ordered Sr0.375Ca0.625 (space group R-3m, rhombohedral), (11-20)-oriented surface, film thickness 8.0 Å by r2SCAN => E_surf 0.49 J/m2